Simulation summary

compound, symmetry, theory, remark, result
CH4N3Rb, Pnma, r2SCAN+rVV10, -, elastic constant C11 43.7 GPa; elastic constant C12 15.1 GPa; elastic constant C13 23.7 GPa; elastic constant C22 61.1 GPa; elastic constant C23 13.3 GPa; elastic constant C33 45.7 GPa
Li(N2H4)(BH4), Cc, r2SCAN+rVV10, -, elastic constant C11 34.7 GPa; elastic constant C12 8.0 GPa; elastic constant C13 12.6 GPa; elastic constant C22 28.4 GPa; elastic constant C23 13.3 GPa; elastic constant C33 22.6 GPa
Ni3Pt, Pnma, r²SCAN, -, elastic constant C44 82.3 GPa; elastic constant C55 76.4 GPa; elastic constant C66 81.5 GPa
Hf3Cu4Si2, P-62m, r²SCAN, -, elastic constant C11 255 GPa; elastic constant C12 96.7 GPa; elastic constant C13 123 GPa; elastic constant C33 251 GPa; elastic constant C44 124 GPa
Sc8Co2Ag, Imm2, r²SCAN, -, elastic constant C44 24.3 GPa; elastic constant C55 32.9 GPa; elastic constant C66 37.1 GPa
Mg6In5Al, Immm, r²SCAN, -, elastic constant C11 85.5 GPa; elastic constant C12 32.2 GPa; elastic constant C13 28.7 GPa; elastic constant C22 88.5 GPa; elastic constant C23 32.2 GPa; elastic constant C33 83.1 GPa
Nb2AuSn, I4/mmm, r²SCAN, -, elastic constant C11 211 GPa; elastic constant C12 185 GPa; elastic constant C13 125 GPa; elastic constant C33 257 GPa; elastic constant C44 93.9 GPa; elastic constant C66 119 GPa
Pb8Fe3F24, P-1, r2SCAN+U, -, elastic constant C44 19.7 GPa; elastic constant C55 33.0 GPa; elastic constant C66 36.7 GPa; elastic constant C14 5.2 GPa; elastic constant C15 5.2 GPa; elastic constant C16 3.3 GPa
MgAgAs-type LuPtSb, -, r²SCAN, -, elastic constant C11 181 GPa; elastic constant C12 81.2 GPa; elastic constant C44 61.1 GPa
NbV2Fe3, P4/mmm, r²SCAN, -, elastic constant C11 228 GPa; elastic constant C12 77.0 GPa; elastic constant C13 80.0 GPa; elastic constant C33 246 GPa; elastic constant C44 81.2 GPa; elastic constant C66 69.3 GPa
BaSr2(AsO4)2, R-3m, r²SCAN, -, elastic constant C11 133 GPa; elastic constant C12 52.7 GPa; elastic constant C13 57.7 GPa; elastic constant C33 188 GPa; elastic constant C44 40.0 GPa; elastic constant C14 -8.3 GPa
Y2Sc3, I4/mmm, r²SCAN, -, elastic constant C11 87.9 GPa; elastic constant C12 10.7 GPa; elastic constant C13 38.4 GPa; elastic constant C33 65.4 GPa; elastic constant C44 37.4 GPa; elastic constant C66 29.8 GPa
ScWMn4, F-43m, r²SCAN, -, elastic constant C11 182 GPa; elastic constant C12 48.7 GPa; elastic constant C44 78.8 GPa
NiPd(BO3)2, R-3, r2SCAN+U, -, elastic constant C15 10.8 GPa
Na2MnSiO4, Pc, r2SCAN+U, -, elastic constant C46 0.3 GPa
Rb2GeSe3, C2/m, r2SCAN+rVV10, elastically unstable, elastic constant C46 -2.4 GPa
Cs2Na3TlO4, P21/c, r²SCAN, -, elastic constant C44 17.8 GPa; elastic constant C55 15.5 GPa; elastic constant C66 19.4 GPa; elastic constant C15 -0.2 GPa; elastic constant C25 1.6 GPa; elastic constant C35 -5.6 GPa
Ba2LaSnSe5, Cmc21, r2SCAN+rVV10, -, elastic constant C44 16.9 GPa; elastic constant C55 26.2 GPa; elastic constant C66 22.6 GPa
TaRhCu, Ama2, r²SCAN, -, elastic constant C44 81.2 GPa; elastic constant C55 87.1 GPa; elastic constant C66 0.2 GPa
PbTe, Pm-3m, r2SCAN+rVV10, -, elastic constant C11 66.5 GPa; elastic constant C12 36.5 GPa; elastic constant C44 11.6 GPa
Pt2Ag2Au3, C2/m, r²SCAN, -, elastic constant C44 46.9 GPa; elastic constant C55 32.7 GPa; elastic constant C66 24.6 GPa; elastic constant C15 -12.1 GPa; elastic constant C25 -9.1 GPa; elastic constant C35 17.9 GPa
Mn3Ni, I4/mmm, r²SCAN, -, elastic constant C11 214 GPa; elastic constant C12 28.7 GPa; elastic constant C13 88.5 GPa; elastic constant C33 149 GPa; elastic constant C44 107 GPa; elastic constant C66 22.6 GPa
CaMgTi2O6, C2/c, r²SCAN, -, elastic constant C44 40.9 GPa; elastic constant C55 21.3 GPa; elastic constant C66 41.3 GPa; elastic constant C15 33.1 GPa; elastic constant C25 14.4 GPa; elastic constant C35 10.7 GPa
La5NiTe2, Pbam, r2SCAN+rVV10, -, elastic constant C44 37.4 GPa; elastic constant C55 35.1 GPa; elastic constant C66 23.6 GPa